Calculated properties

At the DFT-r2SCAN level, ullmannite-type BiIrSe shows a net magnetic moment of 0.00 μB per atom. According to DFT-r2SCAN, the magnesium molybdenum oxide Mg$_3$MoO$_6$ [R3] has a net magnetic moment of 0.00 μB per atom. According to DFT-r2SCAN, the cadmium aluminum boride Cd$_3$Al$_7$B$_{12}$ [P3m1] has a net magnetic moment of 0.00 μB per atom. According to DFT-HSE06, Mg$_6$Zn$_{14}$MoTe$_3$O$_{32}$ [C2] has a net magnetic moment of 0.00 μB per atom. According to vdW-DF3-opt2, the palladium sulfide Pd$_2$S$_3$ [Pmmn] has a net magnetic moment of 0.00 μB per atom. At the DFT-r2SCAN level, YbCu2 [Fd-3m] shows a net magnetic moment of 0.00 μB per atom. According to r2SCAN+rVV10, CsLu$_2$CuTeSe$_3$ [Cmcm] has a net magnetic moment of 0.00 μB per atom. At the DFT-r2SCAN level, Ag2Ta4O11 [C2/c] shows a net magnetic moment of 0.00 μB per atom.